Calculated properties

| crystal | space group | functional | result |
|---|---|---|---|
| C$_{6}$H$_{12}$O$_{6}$ | P2$_{1}$, monoclinic | r2SCAN+rVV10 shifted to the HSE06 gap | refractive index at long wavelengths 1.59; electronic permittivity 2.52; refractive index at 589 nm 1.60; birefringence at long wavelengths 0.020; birefringence at 589 nm 0.021; Abbe number 82 |
| La$_{2}$Ir$_{2}$Sn | Immm, orthorhombic | r²SCAN | theoretical band gap 0.00 eV |